Simulation summary

At the rev-vdW-DF2 level, the band of the symmetric N-C stretch of CH3 bonded to N (mixed with the rock of CH3 bonded to N; Si-N stretch of N bonded to two C and Si; the higher in wavenumber of 2 such; one mode per cell) at the reacting site after the step O-H* + SiMe2(NMe2)2 → O-SiMe(NMe2)2* + CH4 on Q³ α-cristobalite SiO$_2$(101) surface (4.9 SiOH nm⁻²) (supercell cross-section 1.6 nm²) (remark: such values missed their lab check in r2SCAN+rVV10; the product may have lower forms) shows a harmonic wavenumber of 998 cm-1.